When trigonal barium silicide (P-3m1) is calculated with r2SCAN, the density of states within about 0.2 eV of the Fermi level is 0.277 states/eV per atom, the mean Fermi velocity is 5.693 10⁵ m/s, the shear modulus (Hill average) is 41.07 GPa, the Young's modulus (Hill average) is 98.73 GPa, the elastic constant C11 is 120.2 GPa and the elastic constant C12 is 31.84 GPa.